Calculated properties

Pt16BiSb (space group C2/m, #12)
functional: PET-OMat-S (machine-learned potential)
compression modulus: 205 GPa

In2Al2As3Sb (space group Fmm2, #42)
functional: SevenNet-0 (machine-learned potential)
compression modulus: 52 GPa